Computed values

| Crystal | Space group | Case | Method | Calculated direct band gap [eV] |
|---|---|---|---|---|
| Ba2Sr2Se3Te | I4/mmm | at 2 GPa | B1WC | 2.569 |
| tetragonal Rb<sub>3</sub>NbO<sub>4</sub> | No. 121 | - | DD-r2SCANH | 6.801 |
| triclinic HfZrPdS<sub>6</sub> | No. 1 | - | HSE06+D3 | 1.728 |
| tetragonal Rb<sub>2</sub>GeClBr<sub>5</sub> | No. 107 | on the lattice of Cs2GeClBr5 | CAM-B3LYP | 4.987 |